Computed values

monoclinic LaY2In3Se6 (C2/m), C2/m ordered phase, 56% dissimilar pairs by HSE => average volume per atom 30 A^3/atom
hexagonal Na2SeS (P63mc), biaxial ε_∥ = -0.8%, (10-10) plane by HSE => average volume per atom 24 A^3/atom
trigonal SrAu2S2 (P-3m1) by PET-OMAD-S (machine-learned potential) (remark: without LO-TO splitting) => highest phonon wavenumber at q = 0 (without LO–TO splitting) 180 1/cm
cubic trimanganese silicide (Pm-3n) by WC => magnetization M 0.5 Bohr magnetons per atom
monoclinic C8H4As2 (P21/c) by r2SCAN+D3(BJ) => conduction-band effective mass 1.33 mₑ
tetragonal CsMg4SbP2 (P4/mmm) by MACE-MPA-0+D3(BJ) (machine-learned potential) => lowest zone-center optical phonon frequency (negative if imaginary) 43.54 1/cm
cubic MgCo2 (Fd-3m), AFM ↑↑↓↓ by GGA-PBEsol (remark: doubtful) => density of states within about 0.2 eV of the Fermi energy 1.722 states/eV per atom, energy relative to the state initialized with parallel spins 71.50 meV per Co atom
Ga2AlP2As (Pmm2) by r²SCAN => enthalpy of formation -0.6 eV atom⁻¹
rhombohedral V2IrCo (R-3m) by HSE12s (remark: not the ground state; doubtful) => average volume per atom 14 A^3/atom
SnTiSe4 (C2/m) by rev-vdW-DF2 => average volume per atom 24 A^3/atom
tetragonal Nb7Sn (I4/mmm) by r²SCAN => length of lattice vector a 4.693 Å, c 13.43 Å, mass density 8.634 g/cm^3, mean nearest-neighbour distance 2.845 Å, shortest bond length from Nb to its first coordination sphere 2.813 Å, first-shell Nb bond distance (max.) 3.550 Å
rhombohedral W2GaC (R-3m) by SevenNet-0 (machine-learned potential) (remark: doubtful: it relaxed to a cell whose proportions differ from the given one's by over 8%; without LO-TO splitting) => highest phonon wavenumber at q = 0 (without LO–TO splitting) 610 1/cm